DFT results

Formula; Space group; Theory; ΔHf [eV/atom]
SnCu₆Mn; Amm2; r²SCAN; 0.04